r²SCAN+rVV10 predicts that In₂(C₂O₄)(SeO₃)₂·4H₂O (#2) has an incompressibility of 28 GPa. DFT (r2SCAN) predicts that YMgZn2Ga2 (P-3m1) has an incompressibility of 74 GPa.